Simulation summary

When LaAgGa2Al (I-4m2) is calculated with r²SCAN, the E_form is -0.6 eV per atom.

We ran AM05 on Au4Si (I4/m) (remark: doubtful: it includes the strain energy of another functional's geometry) and found that its E_form is 0.1 eV per atom.

When BaRhPO6 (P-31c) is calculated with PBEsol, the E_form is -1.9 eV per atom.

When Mg4CdS3Se2 (R3m) is calculated with r²SCAN, the E_form is -1.4 eV per atom.

We ran LAK on Na2TaBr6 (Fm-3m) (remark: doubtful: it includes the strain energy of another functional's geometry) and found that its E_form is -1.4 eV per atom.

We ran LAK on Co4PtFe (Pmm2) (remark: doubtful: it includes the strain energy of another functional's geometry) and found that its E_form is -0.1 eV per atom.

We ran PET-MAD-S 1.6 (machine-learned potential) on Ba2Pt2Pd2Sb3 (I-4m2) and found that its E_form is -0.8 eV per atom.

We ran SCAN on NaLaHf2O6 (P4/mmm) (remark: doubtful: it includes the strain energy of another functional's geometry) and found that its E_form is -3.6 eV per atom.

We ran HSE06 on BaCe4Y4 (I4/mmm) and found that its E_form is 0.2 eV per atom.

We ran MACE-MPA-0 (machine-learned potential) on Zr3O (R32) and found that its E_form is -1.4 eV per atom.

We ran PBEsol+D3 on C3H5AuFN (P21/m) (remark: doubtful: it includes the strain energy of another functional's geometry) and found that its E_form is -0.2 eV per atom.

When MgSc2Ni (P4/mmm) is calculated with RPA@PBEsol (remark: doubtful: it includes the strain energy of another functional's geometry), the E_form is -0.3 eV per atom.

When PtAu5 (C2/m) is calculated with SevenNet-0 (machine-learned potential), the E_form is 0.0 eV per atom.

When CsTaN2O8 (C2/m) is calculated with PBEsol, the E_form is -1.1 eV per atom.

We ran r²SCAN on CsSrBi (P4/nmm) and found that its E_form is -0.9 eV per atom.

We ran PET-OMat-S (machine-learned potential) on Ga5NAs3Sb (R3m) and found that its E_form is -0.1 eV per atom.

When CO2 (P42/mnm) is calculated with RPA@r²SCAN, the E_form is -1.4 eV per atom.

When Sn2Zn2TeSSe2 (P3m1) is calculated with r²SCAN (remark: doubtful: it includes the strain energy of another functional's geometry), the E_form is -0.4 eV per atom.

We ran mBEEF on PbGe3 (P-4m2) and found that its E_form is 0.2 eV per atom.

When Ta5WNb6 (Immm) is calculated with r²SCAN+rVV10, the E_form is 0.0 eV per atom.

We ran revTPSS on CaCu2Sn2 (I4/mmm) (remark: doubtful: it includes the strain energy of another functional's geometry) and found that its E_form is -0.3 eV per atom.

We ran HSE06 on IrCu6 (C2/m) (remark: doubtful: it includes the strain energy of another functional's geometry) and found that its E_form is 0.1 eV per atom.

When AgHgSbSe2 (P21/m) is calculated with HSE06 (remark: doubtful: it includes the strain energy of another functional's geometry), the E_form is -0.1 eV per atom.

When Sn9Si2C (P3m1) is calculated with HSE06 (remark: doubtful: it includes the strain energy of another functional's geometry), the E_form is 0.4 eV per atom.